First-principles data

compound; space group; system; method; remark; result
orthorhombic Hf3ZrNi4; Imm2, No. 44; -; r2SCAN; -; E_f -0.49 eV per atom
monoclinic Ca4NiGe3(100) surface; C2/m, No. 12; -; RPBE; -; ΔE_N (RPBE) -0.69 eV
NaBeAlTe3; C2/c; -; r²SCAN+rVV10; -; volume 28.2 Å³ per atom
monoclinic Sc2TiO5; P21/m, No. 11; -; HSE06; -; computed electronic band gap 5.26 eV
orthorhombic Cs2Mg3Te4; Ibam, No. 72; sodium incorporated on the magnesium sublattice (NaMg); the study of a defect (r²SCAN+rVV10, along one configuration coordinate); -; "FWHM of the defect emission band at 300 K 0.47 eV; defect Huang-Rhys factor S 45.9"
tetragonal Co2W4O11Te2; I4/mmm, No. 139; -; r2SCAN; the magnetic order is undecided; magnetization M 0.20 Bohr magnetons per atom
CsK3Si2As4; Cm; -; r²SCAN+rVV10; -; bulk modulus K 23 GPa
tetragonal Mg3V9O16; P-4m2, No. 115; -; r2SCAN; -; bulk modulus K 183 GPa